Calculated properties

gas-phase dissociative electron attachment e⁻ + Si(tBu)F2 → Si(tBu)F + F⁻ | CCSD(T)//ωB97X-D3(BJ) (remark: not checked against measurements) | thermochemical onset at 0 K: 1.88 eV
OH⁺ + Y(OH) + 2e⁻ fragmentation channel of gas-phase Y(OH)2 under electron impact | CCSD(T)//ωB97X-D3(BJ) (remark: not checked against measurements) | thermochemical onset at 0 K: 17.78 eV
H⁻ production by DEA to gas-phase SbH2(NCO) with SbH(NCO) as the neutral fragment | ωB97M-V//ωB97X-D3(BJ) (remark: not checked against measurements) | thermochemical onset at 0 K: 1.92 eV
gas-phase ion-pair formation e⁻ + ZrCl3(OiPr) → ZrCl2(OiPr)⁺ + Cl⁻ + e⁻ | ωB97M-V//ωB97X-D3(BJ) (remark: not checked against measurements) | thermochemical onset at 0 K: 8.42 eV
Cl⁻ production by DEA to gas-phase AuCl(NH3) with Au(NH3) as the neutral fragment | B2GP-PLYP-D3(BJ)//ωB97X-D3(BJ) (remark: not checked against measurements) | thermochemical onset at 0 K: 0.84 eV
electron-induced heterolytic dissociation BH2(OH2) → BH2⁻ + H2O⁺ in the gas phase | CCSD(T)//ωB97X-D3(BJ) (remark: not checked against measurements; a ground state's spin is unsure; the neutral has a lower form) | thermochemical onset at 0 K: 12.82 eV
H⁻ production by DEA to gas-phase MoH5 with MoH4 as the neutral fragment | B2GP-PLYP-D3(BJ)//ωB97X-D3(BJ) (remark: not checked against measurements) | thermochemical onset at 0 K: 1.56 eV
gas-phase dissociative electron attachment e⁻ + TaCl4(OEt) → TaCl3(OEt)⁻ + Cl | r2SCAN-D4//ωB97X-D3(BJ) (remark: not checked against measurements) | thermochemical onset at 0 K: 2.62 eV
reaction Mo(C2H4)(g) + e⁻ → Mo⁺(g) + C2H4(g) + 2e⁻ | PBE0-D3(BJ)//ωB97X-D3(BJ) (remark: not checked against measurements) | thermochemical onset at 0 K: 8.08 eV
the gas-phase dissociative ionization e⁻ + H3PO4 → HOPO2OH⁺ + H + 2 e⁻, parent molecule: phosphoric acid | CCSD(T)//ωB97X-D3(BJ) (remark: not checked against measurements) | thermochemical onset at 0 K: 15.42 eV
the gas-phase dissociative electron attachment e⁻ + GaMe2(dmp) → GaMe2⁻ + dmp, dmp: 3-dimethylaminopropyl | PBE0-D3(BJ)//ωB97X-D3(BJ) (remark: not checked against measurements) | thermochemical onset at 0 K: 2.79 eV
gas-phase dissociative ionization e⁻ + nBuOH → CH2CH2OH + C2H5⁺ + 2 e⁻, parent molecule: 1-butanol | CCSD(T)//ωB97X-D3(BJ) | thermochemical onset at 0 K: 11.84 eV
the gas-phase dissociative ionization e⁻ + SnCl2(NH2) → SnCl(NH2)⁺ + Cl + 2 e⁻ | PBE0-D3(BJ)//ωB97X-D3(BJ) (remark: not checked against measurements) | thermochemical onset at 0 K: 10.97 eV
gas-phase dissociative electron attachment e⁻ + BMeBr → BMe + Br⁻ | B2GP-PLYP-D3(BJ)//ωB97X-D3(BJ) (remark: not checked against measurements) | thermochemical onset at 0 K: 0.11 eV
gas-phase dissociative electron attachment e⁻ + iBu → iPr + CH2⁻, parent molecule: isobutyl radical | r2SCAN-D4//ωB97X-D3(BJ) (remark: not checked against measurements) | thermochemical onset at 0 K: 3.28 eV
reaction ClCN(g) + e⁻ → N⁺(g) + CCl⁻(g) + e⁻, parent molecule: cyanogen chloride | ωB97M-V//ωB97X-D3(BJ) (remark: not checked against measurements) | thermochemical onset at 0 K: 21.28 eV
gas-phase dissociative ionization e⁻ + GaMe2(OAc) → GaMe(OAc) + CH3⁺ + 2 e⁻ | B2GP-PLYP-D3(BJ)//ωB97X-D3(BJ) (remark: not checked against measurements) | thermochemical onset at 0 K: 13.07 eV
gas-phase dissociative ionization e⁻ + Ga(OiPr)2 → Ga(OiPr) + OiPr⁺ (rearranged) + 2 e⁻ | PBE0-D3(BJ)//ωB97X-D3(BJ) (remark: not checked against measurements) | thermochemical onset at 0 K: 7.21 eV
gas-phase dissociative ionization e⁻ + nPrCOOH → CH3CH2CH2CO2 + H⁺ + 2 e⁻, parent molecule: butyric acid | B2GP-PLYP-D3(BJ)//ωB97X-D3(BJ) (remark: this method's mean absolute error is over its lab check's limit) | thermochemical onset at 0 K: 18.15 eV
the gas-phase dissociative electron attachment e⁻ + BH3(thf) → BH2(thf) + H⁻, thf: tetrahydrofuran | B2GP-PLYP-D3(BJ)//ωB97X-D3(BJ) (remark: not checked against measurements) | thermochemical onset at 0 K: 3.74 eV
gas-phase dissociative electron attachment e⁻ + Me2S2 → CH3SS⁻ + CH3, parent molecule: dimethyl disulfide | r2SCAN-D4//ωB97X-D3(BJ) (remark: not checked against measurements) | thermochemical onset at 0 K: 0.63 eV
electron-induced heterolytic dissociation Fe(CO)3(NH3) → Fe(CO)2(NH3)⁻ + CO⁺ in the gas phase | ωB97M-V//ωB97X-D3(BJ) (remark: not checked against measurements; a ground state's spin is unsure; spin-contaminated) | thermochemical onset at 0 K: 15.38 eV
the gas-phase ion-pair formation e⁻ + NbOCl3 → NbOCl2⁺ + Cl⁻ + e⁻ | PBE0-D3(BJ)//ωB97X-D3(BJ) (remark: not checked against measurements) | thermochemical onset at 0 K: 9.58 eV
electron-induced heterolytic dissociation GaBr3(CO) → GaBr3⁻ + CO⁺ in the gas phase | PBE0-D3(BJ)//ωB97X-D3(BJ) (remark: not checked against measurements) | thermochemical onset at 0 K: 12.22 eV